[r²SCAN] ecandrewsite (TiZnO3), Y_Ti center, sublattice concentration 1/8: net spin magnetic moment per cell = 0.999 μB, maximum spin magnetic moment on a single atom = 0.075 μB
[TASK] Ni5Ba6O15 (R32, #155), Ge_Ni center (site 3 of 3), sublattice concentration 1/5: net spin magnetic moment per cell = 1.988 μB, maximum spin magnetic moment on a single atom = 1.645 μB
[PBEsol] Zn2HgCdS4 (P-42m, #111), neutral V_Cd center, supercell of 32 atoms (remark: doubtful: the moment doesn't fit the electron count, so bands are partly filled on this k-mesh): net spin magnetic moment per cell = 0.887 μB, maximum spin magnetic moment on a single atom = 0.081 μB
[PBEsol] Cu2HgSiS4 (Pmn21), Fe substituting for Hg, 1 in 4: net spin magnetic moment per cell = 4 μB, maximum spin magnetic moment on a single atom = 3.034 μB
[r²SCAN] MnK2H6 (Fm-3m, #225), Re_Mn center, sublattice concentration 1/4: net spin magnetic moment per cell = 10 μB, maximum spin magnetic moment on a single atom = 2.572 μB
[TASK] zinc-blende SiGe (F-43m), Na substituting for Si, 1 in 27 (remark: doubtful: the moment doesn't fit the electron count, so bands are partly filled on this k-mesh): net spin magnetic moment per cell = 1.248 μB, maximum spin magnetic moment on a single atom = 0.137 μB
[r²SCAN] LaHI2, neutral H vacancy in a sheet, 64-atom cell: net spin magnetic moment per cell = 1 μB, maximum spin magnetic moment on a single atom = 0.076 μB
[r²SCAN+D3(BJ)] TaOCl2Br (C2/m), S substituting for Cl (2-fold site), 1 in 12: net spin magnetic moment per cell = 1 μB, maximum spin magnetic moment on a single atom = 0.714 μB
[r²SCAN] CaS2O6, Na substituting for Ca in a sheet, 1 in 4: net spin magnetic moment per cell = 1 μB, maximum spin magnetic moment on a single atom = 0.040 μB
[MS-B86bl] RbCaBrI2 (P21/m), Te substituting for Br, 1 in 6: net spin magnetic moment per cell = 0.999 μB, maximum spin magnetic moment on a single atom = 0.447 μB
[HSE06] SnZnCu2S4 (I-42m, #121), Re_Cu center, sublattice concentration 1/8 (remark: doubtful): net spin magnetic moment per cell = 0.250 μB, maximum spin magnetic moment on a single atom = 0.020 μB
[PBEsol] RuAl2 (I4/mmm), Ta substituting for Ru, 1 in 9 (remark: doubtful): net spin magnetic moment per cell = 0.249 μB, maximum spin magnetic moment on a single atom = 0.079 μB